compound & method & remark & segregation energy from the same defect in bulk RhAl (negative if bound) [eV] \\
\hline
substitutional Ru–V_Al pair diffusion along the Σ3 (112)[1-10] symmetric tilt grain boundary in CsCl-type RhAl & PBEsol & not checked against measurements; the defect's lowest form includes an antisite, and might come apart; not relaxed in its magnetic state & -1.06 \\